Simulation summary

Task: estimate the DFT (LDA) result for Li3PSe4 (P-43m).
Answer: harmonic average of the effective mass of holes over crystal directions 1.543 m₀, arithmetic mean of the Voigt and Reuss shear moduli 4.00 GPa, Young's modulus E in the Hill approximation 10.57 GPa, C$_{11}$ 22.40 GPa and C$_{12}$ 3.62 GPa

Task: estimate the DFT-r2SCAN result for rhombohedral Na2InBiI6 (#146).
Answer: harmonic average of the effective mass of holes over crystal directions 0.454 m₀

Q: What does DFT-PBEsol give for CsNaS (R$\bar{3}$m) (remark: doubtful)?
A: The harmonic average of the effective mass of holes over crystal directions is 5.069 m₀.

Q: What does DFT-PBEsol give for ordered Mg$_{0.5}$Cd$_{0.5}$In$_{2}$O$_{4}$ (F$\bar{4}$3m) (remark: doubtful)?
A: The harmonic average of the effective mass of holes over crystal directions is 8.699 m₀.

Task: estimate the DFT-PBEsol result for BaAlGaB$_{2}$O$_{7}$ (R3) (remark: doubtful).
Answer: harmonic average of the effective mass of holes over crystal directions 5.646 m₀

Q: What does WC give for ordered AlAs$_{0.6}$Sb$_{0.4}$ (Imm2)?
A: The harmonic average of the effective mass of holes over crystal directions is 0.306 m₀.

Q: What does r²SCAN+D3(BJ) give for Bi$_{2}$SO$_{6}$ (C2/c)?
A: The harmonic average of the effective mass of holes over crystal directions is 1.332 m₀.

Q: What does DFT-r2SCAN give for AgInSTe (I212121)?
A: The harmonic average of the effective mass of holes over crystal directions is 0.242 m₀ and the highest zone-center phonon frequency of the computed cell is 289.8 cm^-1.

Q: What does OFR2 give for KRhSe$_{2}$ (P$\bar{3}$m1)?
A: The harmonic average of the effective mass of holes over crystal directions is 1.386 m₀.

Task: estimate the r²SCAN+D4 result for Sr$_{3}$GaPO$_{3}$ (P6$_{3}$/mmc) (remark: doubtful).
Answer: harmonic average of the effective mass of holes over crystal directions 1.075 m₀

Task: estimate the r²SCAN+D3(BJ) result for CaHfSi2O7 (C2) (remark: doubtful).
Answer: harmonic average of the effective mass of holes over crystal directions 2.499 m₀

Q: What does mBJ give for KPbIrH6 (P3m1)?
A: The harmonic average of the effective mass of holes over crystal directions is 2.931 m₀.